Calculated properties

* CaZr(BO3)2 (P63/m, no. 176): HSE06 calculated Eg 6.2 eV
* Si2O3I2 (P321): GGA-PBE calculated Eg 3.8 eV
* LiRuO3 (R3c): r²SCAN calculated Eg 0.4 eV
* scheelite-type KIO4: HSE06 calculated Eg 4.2 eV